When CaIn2As2O7 (R32, No. 155) is calculated with r²SCAN, the refractive indices for light polarised (across c) is 1.841 and the refractive indices for light polarised (along c) is 1.733. When Y2Ag2SeS3 (Cm, No. 8) is calculated with r²SCAN, the refractive indices for light polarised (at θ = 3° from z and φ = 0° from x) is 2.597, the refractive indices for light polarised (along b) is 2.706 and the refractive indices for light polarised (at θ = 87° from z and φ = 180° from x) is 2.731. We ran r²SCAN on AgInS2 (Pna21) and found that its refractive indices for light polarised (along a) is 2.529, its refractive indices for light polarised (along b) is 2.517 and its refractive indices for light polarised (along c) is 2.556. In the lab, AgInS2 (chalcopyrite, I-42d) shows a refractive index of 2.5. We ran r²SCAN on melilite-type Ho2Be2SiO7 and found that its refractive indices for light polarised (across c) is 1.855 and its refractive indices for light polarised (along c) is 1.816. When the sodium calcium tantalum oxide Na2Ca3Ta2O9 (R32, No. 155) is calculated with r²SCAN, the refractive indices for light polarised (across c) is 1.808 and the refractive indices for light polarised (along c) is 1.871. We ran r2SCAN and r2SCAN+rVV10 on Mg3HgSe4 (Pmn21) and found that its refractive indices for light polarised (along a) is 2.281, its refractive indices for light polarised (along b) is 2.254 and its refractive indices for light polarised (along c) is 2.285. When IrSF (P3m1, No. 156) is calculated with r²SCAN, the refractive indices for light polarised (across c) is 3.294 and the refractive indices for light polarised (along c) is 2.036. We ran r²SCAN on wurtzite AlP (P63mc) and found that its refractive indices for light polarised (across c) is 2.698 and its refractive indices for light polarised (along c) is 2.752. Measurements on AlP (F-43m) find a refractive index of 3.03 (near band-gap wavelength). Measurements on AlP (zincblende, F-43m) find a refractive index of 3 (298 K). We ran r2SCAN and r2SCAN+rVV10 on the strontium lanthanum selenide SrLa2Se4 (I-42d, No. 122) and found that its refractive indices for light polarised (across c) is 2.730 and its refractive indices for light polarised (along c) is 2.717. When Cd4TeSeS2 (I-42m, No. 121) is calculated with r²SCAN, the refractive indices for light polarised (across c) is 2.521 and the refractive indices for light polarised (along c) is 2.515. We ran r²SCAN on Li2SnTeO6 (Pnn2, No. 34) and found that its refractive indices for light polarised (along a) is 1.798, its refractive indices for light polarised (along b) is 1.921 and its refractive indices for light polarised (along c) is 1.906. When chalcopyrite BeSnP2 is calculated with r²SCAN, the refractive indices for light polarised (across c) is 3.162 and the refractive indices for light polarised (along c) is 3.071. When cadmium indium selenide (I-42m, No. 121) is calculated with r2SCAN and r2SCAN+rVV10, the refractive indices for light polarised (across c) is 2.620 and the refractive indices for light polarised (along c) is 2.582. When MgGaAlTe2Se2 (P1, No. 1) is calculated with r²SCAN, the refractive indices for light polarised (at θ = 82° from z and φ = −174° from x) is 2.477, the refractive indices for light polarised (at θ = 71° from z and φ = 93° from x) is 2.496 and the refractive indices for light polarised (at θ = 20° from z and φ = −62° from x) is 2.573. When CdZnSe2 (I-42d) is calculated with r²SCAN, the refractive indices for light polarised (across c) is 2.554 and the refractive indices for light polarised (along c) is 2.534. We ran r²SCAN on plumboselite (Pb3O2(SeO3)) (Cmc21) and found that its refractive indices for light polarised (along a) is 2.281, its refractive indices for light polarised (along b) is 2.241 and its refractive indices for light polarised (along c) is 2.209.